DFT results

3C-silicon carbide (space group F-43m) was studied in MEAM (force field), where its E − E(R3m) equals -387.1 meV/atom.